Simulation summary

1. the product complex of the gas-phase protolysis GaF2I + HI → GaFI2 + HF, singlet: ωB97X-D3(BJ) length of the Ga–F bond that is cleaved in the reaction 2.23 Å, gallium-fluorine bond order from Mayer analysis for the bond that the reaction breaks 0.24, length of the H–I bond that is cleaved in the reaction 2.83 Å, hydrogen-iodine bond order from Mayer analysis for the bond that the reaction breaks 0.06, gallium–iodine distance for the bond that the reaction forms 2.47 Å, MBO of the Ga–I bond that forms in the reaction 1.04